gaseous AlH2(iBu), name: dihydrido(isobutyl)aluminium; G0W0@ωB97X-D3(BJ)//ωB97X-D3(BJ) (remark: not checked against measurements); electron binding energy of occupied level 2, numbered downward from the highest with degenerate levels taken together 11.0 eV; electron binding energy of occupied level 3, numbered downward from the highest with degenerate levels taken together 11.9 eV; electron binding energy of occupied level 4, numbered downward from the highest with degenerate levels taken together 12.5 eV; electron binding energy of occupied level 5, numbered downward from the highest with degenerate levels taken together 13.1 eV; electron binding energy of occupied level 6, numbered downward from the highest with degenerate levels taken together 13.8 eV; electron binding energy of occupied level 7, numbered downward from the highest with degenerate levels taken together 14.0 eV
gaseous Mg(OH)(OEt), name: ethoxo(hydroxo)magnesium; G0W0@ωB97X-D3(BJ)//ωB97X-D3(BJ) (remark: not checked against measurements); electron binding energy of occupied level 2, numbered downward from the highest with degenerate levels taken together 11.0 eV; electron binding energy of occupied level 3, numbered downward from the highest with degenerate levels taken together 13.1 eV; electron binding energy of occupied level 4, numbered downward from the highest with degenerate levels taken together 14.0 eV; electron binding energy of occupied level 5, numbered downward from the highest with degenerate levels taken together 15.4 eV; electron binding energy of occupied level 6, numbered downward from the highest with degenerate levels taken together 15.7 eV; electron binding energy of occupied level 7, numbered downward from the highest with degenerate levels taken together 16.1 eV
gaseous SnO, name: tin monoxide; G0W0@ωB97X-D3(BJ)//ωB97X-D3(BJ) (remark: not checked against measurements); electron binding energy of occupied level 2, numbered downward from the highest with degenerate levels taken together 10.0 eV; electron binding energy of occupied level 3, numbered downward from the highest with degenerate levels taken together 14.2 eV; electron binding energy of occupied level 4, numbered downward from the highest with degenerate levels taken together 26.4 eV